| Crystal | Symmetry | System | Functional | Remark | Result |
|---|---|---|---|---|---|
| GeAsSe | Pnna | B on Se's site | HSE06 | - | zero-phonon transition energy for hole capture by the q = -1 defect 1.30 eV; relaxation energy for hole capture in charge state -1 0.21 eV; average phonon energy ⟨ħω⟩ for hole trapping at a defect of charge -1 23 meV; Huang–Rhys factor S (lower bound, hole capture, q = -1) 9.4; classical hole capture barrier (q = -1) 1.40 eV; free-to-bound emission peak (radiative hole capture, initial q = -1) 1.09 eV |
| 4H-SiC | - | substitutional Na impurity at the Si site, site 2a, first coordination shell 4 × C, average site–C distance 1.88 Å | r²SCAN with HSE06 band edges | - | zero-phonon transition energy for hole capture by the q = -1 defect 1.62 eV; relaxation energy for hole capture in charge state -1 0.34 eV; average phonon energy ⟨ħω⟩ for hole trapping at a defect of charge -1 78 meV; Huang–Rhys factor S (lower bound, hole capture, q = -1) 4.4; classical hole capture barrier (q = -1) 1.21 eV; emission linewidth at room temperature for hole capture by the -1 charge state 0.40 eV |
| 2H-MoS2 | P63/mmc | Al on Mo's site | HSE06 | not checked against measurements | zero-phonon line (ZPL) for electron capture at q = 0 1.11 eV; structural relaxation energy after a defect of charge 0 captures an electron 0.02 eV; luminescence peak if a centre of charge 0 captures an electron radiatively 1.09 eV; photoluminescence linewidth at room temperature for recombination of a conduction-band electron with the defect in charge state 0 0.08 eV |
| Al₇GaN₈ | Cm | substitutional P impurity at the N site, ordered alloy, substitution at a 2a site surrounded by 3 aluminum and 1 gallium atoms, on average 1.91 Å away | DD-RSH-CAM | - | zero-phonon line (ZPL) for electron capture at q = +1 4.60 eV; structural relaxation energy after a defect of charge +1 captures an electron 0.69 eV; mean energy of the phonons coupled to electron capture by a center of charge +1 69 meV; lower bound on the Huang–Rhys factor S for electron capture in charge state +1 9.9; classical barrier for nonradiative electron capture in the +1 charge state 5.56 eV; luminescence peak if a centre of charge +1 captures an electron radiatively 3.91 eV |
| ferroelectric LiTaO3 | R3c | F on O's site | DD-RSH-CAM | this method missed its lab check on levels | zero-phonon transition energy for hole capture by the q = 0 defect 5.94 eV; relaxation energy for hole capture in charge state 0 1.04 eV; average phonon energy ⟨ħω⟩ for hole trapping at a defect of charge 0 95 meV; Huang–Rhys factor S (lower bound, hole capture, q = 0) 11.0; classical hole capture barrier (q = 0) 5.74 eV; free-to-bound emission peak (radiative hole capture, initial q = 0) 4.89 eV |
| ZrHfO₄ | P-1 | Si interstitial defect, chemically ordered alloy | r²SCAN with HSE06 band edges | a lower state may be missing; an unsure finite-size correction | zero-phonon transition energy for hole capture by the q = +2 defect 3.02 eV; relaxation energy for hole capture in charge state +2 1.65 eV; emission linewidth at room temperature for hole capture by the +2 charge state 0.81 eV |
| cristobalite-like GeSe₂ | I-42d | Si interstitial defect | HSE06 | a lower state may be missing; a charge may not be stable; this method missed its lab check on levels | zero-phonon line (ZPL) for electron capture at q = +1 1.36 eV; structural relaxation energy after a defect of charge +1 captures an electron 0.45 eV; mean energy of the phonons coupled to electron capture by a center of charge +1 18 meV; classical barrier for nonradiative electron capture in the +1 charge state 0.47 eV; luminescence peak if a centre of charge +1 captures an electron radiatively 0.92 eV; photoluminescence linewidth at room temperature for recombination of a conduction-band electron with the defect in charge state +1 0.36 eV |
| wurtzite CdS | - | substitutional Fe impurity at the Cd site | HSE06 | this method missed its lab check on levels | zero-phonon line (ZPL) for electron capture at q = +1 1.49 eV; structural relaxation energy after a defect of charge +1 captures an electron 0.36 eV; mean energy of the phonons coupled to electron capture by a center of charge +1 35 meV; lower bound on the Huang–Rhys factor S for electron capture in charge state +1 10.5; classical barrier for nonradiative electron capture in the +1 charge state 0.87 eV; luminescence peak if a centre of charge +1 captures an electron radiatively 1.13 eV |
| B₄C | Cm | N interstitial defect | r²SCAN with HSE06 band edges | a lower state may be missing | zero-phonon line (ZPL) for electron capture at q = 0 2.47 eV; structural relaxation energy after a defect of charge 0 captures an electron 0.19 eV; mean energy of the phonons coupled to electron capture by a center of charge 0 110 meV; lower bound on the Huang–Rhys factor S for electron capture in charge state 0 1.8; classical barrier for nonradiative electron capture in the 0 charge state 6.69 eV; photoluminescence linewidth at room temperature for recombination of a conduction-band electron with the defect in charge state 0 0.35 eV |
| zinc-blende GeSi | F-43m | interstitial C | DD-RSH-CAM | a lower state may be missing; this method missed its lab check on levels | zero-phonon line (ZPL) for electron capture at q = +1 0.71 eV; structural relaxation energy after a defect of charge +1 captures an electron 0.15 eV; mean energy of the phonons coupled to electron capture by a center of charge +1 47 meV; lower bound on the Huang–Rhys factor S for electron capture in charge state +1 3.1; classical barrier for nonradiative electron capture in the +1 charge state 0.54 eV; luminescence peak if a centre of charge +1 captures an electron radiatively 0.56 eV |
| rutile MgF₂ | - | substitutional In impurity at the Mg site | HSE06 | a charge may not be stable; this method missed its lab check on levels | zero-phonon transition energy for hole capture by the q = 0 defect 6.80 eV; relaxation energy for hole capture in charge state 0 2.14 eV; average phonon energy ⟨ħω⟩ for hole trapping at a defect of charge 0 57 meV; Huang–Rhys factor S (lower bound, hole capture, q = 0) 37.4; classical hole capture barrier (q = 0) 2.53 eV; free-to-bound emission peak (radiative hole capture, initial q = 0) 4.66 eV |
| Pb2ZrTiO6 | R3m | Mo on Ti's site | DD-RSH-CAM | - | zero-phonon transition energy for hole capture by the q = +1 defect 2.20 eV; relaxation energy for hole capture in charge state +1 1.11 eV; average phonon energy ⟨ħω⟩ for hole trapping at a defect of charge +1 80 meV; classical hole capture barrier (q = +1) 0.27 eV; free-to-bound emission peak (radiative hole capture, initial q = +1) 1.10 eV; emission linewidth at room temperature for hole capture by the +1 charge state 0.73 eV |
| hexagonal BN | - | Li interstitial defect | HSE06 | a lower state may be missing; this method missed its lab check on levels | zero-phonon transition energy for hole capture by the q = 0 defect 5.23 eV; relaxation energy for hole capture in charge state 0 0.84 eV; average phonon energy ⟨ħω⟩ for hole trapping at a defect of charge 0 114 meV; Huang–Rhys factor S (lower bound, hole capture, q = 0) 7.3; classical hole capture barrier (q = 0) 5.74 eV; free-to-bound emission peak (radiative hole capture, initial q = 0) 4.39 eV |
| ZB InP | - | substitutional Pd impurity at the In site | r²SCAN+rVV10 with HSE06 band edges | - | zero-phonon transition energy for hole capture by the q = -1 defect 0.71 eV; relaxation energy for hole capture in charge state -1 0.08 eV; emission linewidth at room temperature for hole capture by the -1 charge state 0.15 eV |
| Ge-I | - | Cr on a lattice site | HSE06 | an unsure finite-size correction; this method missed its lab check on levels | zero-phonon line (ZPL) for electron capture at q = 0 0.50 eV |
| Al₇ScN₈ | Cm | substitutional Ti impurity at the Sc site, chemically ordered alloy | r²SCAN with HSE06 band edges | this method missed its lab check on levels | zero-phonon transition energy for hole capture by the q = 0 defect 4.14 eV; relaxation energy for hole capture in charge state 0 0.69 eV; average phonon energy ⟨ħω⟩ for hole trapping at a defect of charge 0 85 meV; Huang–Rhys factor S (lower bound, hole capture, q = 0) 8.1; classical hole capture barrier (q = 0) 4.30 eV; emission linewidth at room temperature for hole capture by the 0 charge state 0.59 eV |
| diamond (C) | - | In on a lattice site | DD-RSH-CAM | not converged with the cell's size; this method missed its lab check on levels | zero-phonon line (ZPL) for electron capture at q = 0 3.77 eV; structural relaxation energy after a defect of charge 0 captures an electron 0.16 eV; mean energy of the phonons coupled to electron capture by a center of charge 0 138 meV; lower bound on the Huang–Rhys factor S for electron capture in charge state 0 1.1; classical barrier for nonradiative electron capture in the 0 charge state 20.70 eV; luminescence peak if a centre of charge 0 captures an electron radiatively 3.61 eV |
| hexagonal GaN | - | Co interstitial defect | HSE06 | a lower state may be missing; this method missed its lab check on levels | zero-phonon line (ZPL) for electron capture at q = +2 2.08 eV; structural relaxation energy after a defect of charge +2 captures an electron 0.65 eV; mean energy of the phonons coupled to electron capture by a center of charge +2 71 meV; lower bound on the Huang–Rhys factor S for electron capture in charge state +2 9.1; classical barrier for nonradiative electron capture in the +2 charge state 0.79 eV; luminescence peak if a centre of charge +2 captures an electron radiatively 1.43 eV |
| hafnon (HfSiO₄) | - | substitutional Ti impurity at the Hf site | r²SCAN with HSE06 band edges | this method missed its lab check on levels | zero-phonon transition energy for hole capture by the q = -1 defect 4.17 eV; relaxation energy for hole capture in charge state -1 0.85 eV; average phonon energy ⟨ħω⟩ for hole trapping at a defect of charge -1 88 meV; Huang–Rhys factor S (lower bound, hole capture, q = -1) 9.7; classical hole capture barrier (q = -1) 3.23 eV; emission linewidth at room temperature for hole capture by the -1 charge state 0.67 eV |
| 2H-MoSe2 | P63/mmc | H on Se's site | r²SCAN+rVV10 with HSE06 band edges | this method missed its lab check on levels | zero-phonon transition energy for hole capture by the q = -1 defect 0.85 eV; relaxation energy for hole capture in charge state -1 0.06 eV; emission linewidth at room temperature for hole capture by the -1 charge state 0.14 eV |
| beta-Si₃N₄ | - | substitutional Bi impurity at the Si site | r²SCAN with HSE06 band edges | a charge may not be stable; this method missed its lab check on levels | zero-phonon line (ZPL) for electron capture at q = 0 3.85 eV; structural relaxation energy after a defect of charge 0 captures an electron 0.92 eV; mean energy of the phonons coupled to electron capture by a center of charge 0 96 meV; lower bound on the Huang–Rhys factor S for electron capture in charge state 0 9.6; classical barrier for nonradiative electron capture in the 0 charge state 2.34 eV; photoluminescence linewidth at room temperature for recombination of a conduction-band electron with the defect in charge state 0 0.72 eV |
| hexagonal La₂O₃ | - | Pt interstitial defect | r²SCAN with HSE06 band edges | a lower state may be missing; an unsure finite-size correction | zero-phonon line (ZPL) for electron capture at q = +4 3.53 eV; structural relaxation energy after a defect of charge +4 captures an electron 1.63 eV; mean energy of the phonons coupled to electron capture by a center of charge +4 55 meV; lower bound on the Huang–Rhys factor S for electron capture in charge state +4 29.9; classical barrier for nonradiative electron capture in the +4 charge state 0.55 eV; photoluminescence linewidth at room temperature for recombination of a conduction-band electron with the defect in charge state +4 0.79 eV |
| ZnTe | F-43m | Re on Zn's site | DD-RSH-CAM | a charge may not be stable | zero-phonon transition energy for hole capture by the q = -1 defect 2.33 eV; relaxation energy for hole capture in charge state -1 0.17 eV; average phonon energy ⟨ħω⟩ for hole trapping at a defect of charge -1 18 meV; Huang–Rhys factor S (lower bound, hole capture, q = -1) 9.4; classical hole capture barrier (q = -1) 6.87 eV; free-to-bound emission peak (radiative hole capture, initial q = -1) 2.16 eV |
| ZnInGaO4 | R3m | Mg on Ga's site | DD-RSH-CAM | a lower state may be missing; this method missed its lab check on levels | zero-phonon line (ZPL) for electron capture at q = 0 2.54 eV; structural relaxation energy after a defect of charge 0 captures an electron 1.53 eV; mean energy of the phonons coupled to electron capture by a center of charge 0 43 meV; lower bound on the Huang–Rhys factor S for electron capture in charge state 0 35.8; classical barrier for nonradiative electron capture in the 0 charge state 0.17 eV; luminescence peak if a centre of charge 0 captures an electron radiatively 1.02 eV |